Computed values

We ran r2SCAN on Ca$_3$SiO$_5$ (space group #186) and found that its D$_{calc}$ is 3.10 g/cm^3, its energy above the convex hull of competing phases is 28 meV/atom and its E$_{coh}$ is 6.07 eV/atom. When Ca3SiO5 (hatrurite, R3m) is measured, the density is 3.02 g/cm³.

When Sc$_2$GeSe$_4$ (space group #12) is calculated with r²SCAN+rVV10, the magnetization M is 0.00 μB per atom.

We ran PBE0 on LiBeBO$_3$ (space group #14) and found that its electronic contribution to the dielectric constant is 2.67, its wavenumber of the lowest optical phonon at the Γ point is 146 1/cm and its highest zone-centre vibrational frequency including the LO shift is 1513 1/cm.

When Mn$_3$WO$_6$ (space group #148) is calculated with r2SCAN (remark: with a line 89% as strong at 164 cm⁻¹), the wavenumber of the strongest IR band is 548 1/cm.

When CoNi$_2$Sn$_4$ (space group #12) is calculated with a calculation of the electrons' pair interaction (RPA screening on LDA's bands), the Coulomb parameter μ is 0.31.

We ran G0W0@r²SCAN on Mg5Te4S (space group I-4m2) (start: r²SCAN) and found that its min. E$_g$^dir (G0W0, r2SCAN start) is 3.96 eV and its difference between the direct and fundamental band gaps (G0W0 from r2SCAN) is 0.00 eV.

We ran PBE0 on Na$_2$Sc(CO$_3$)(PO$_4$) (space group #11) and found that its ε(0) is 6.6.

We ran r2SCAN on Heusler ScPd$_2$In (space group #225) and found that its theoretical electronic band gap is 0.00 eV.

When MgBeSn$_2$As$_4$ (space group #82) is calculated with r²SCAN+rVV10, the rigidity modulus is 33 GPa and the Young's modulus is 84 GPa.

We ran DD-RSH-CAM with spin-orbit coupling on ZrSnO4 (space group P2/c) and found that its theoretical electronic band gap is 6.51 eV.

We ran HSE06 on FeIrO4 (space group Cmmm) and found that its theoretical electronic band gap is 0.57 eV.

We ran r2SCAN on SrSiO$_3$ (space group #2) and found that its D$_{calc}$ is 3.84 g/cm^3, its energy above the convex hull of competing phases is 16 meV/atom and its E$_{coh}$ is 6.23 eV/atom. Experiment gives SrSiO3 (hexagonal SrSiO3) a density of 3.65 g/cm³ (single crystal).

When LaIn$_3$S$_6$ (space group #11) is calculated with phonons at Γ and the response to a field (r²SCAN+rVV10), the low-frequency dielectric constant used as input to AMSET is 19.5 and the effective polar phonon frequency in energy units is 33 meV.

When Y$_3$Ni$_4$Ga$_4$ (space group #71) is calculated with r2SCAN, the average volume per atom is 17.0 Å³/atom.

We ran r2SCAN on BiSb$_3$Te$_6$ (space group #160) and found that its r2SCAN electron-phonon coupling constant λ at a doping of 0.05 electrons per atom is 0.81, its r2SCAN logarithmically averaged phonon energy ħω_log with 0.05 added electrons per atom is 7.5 meV, its r2SCAN superconducting transition temperature from anisotropic theory with 0.05 added electrons per atom is 4.2 K and its superconducting critical temperature T$_c$ with 0.05 added electrons per atom in r2SCAN is 4.1 K.

We ran r2SCAN on LiBC (space group #194) and found that its D$_{calc}$ is 2.16 g/cm^3 and its energy above the convex hull of competing phases is -87 meV/atom.